First-principles data

With r²SCAN, we obtain for an O atom (bonded to 1 In, 1 Ga and 1 Zn; 3.09 Å from the defect) at an O vacancy holding one H (charge +1; as H on metal; the missing O was bonded to 2 In, 1 Ga and 1 Zn; nearest metals Ga at 1.8 Å, Zn at 2.0 Å, In at 2.5 Å, In at 3.1 Å and In at 3.7 Å) in InGaZnO4 in a low-density amorphous state at 5.24 g/cm³ (remark: such values missed their lab check; a learned potential made the glass) an oxygen-17 quadrupolar coupling C_Q of 5.25 MHz and a quadrupolar asymmetry parameter η_Q of 0.52.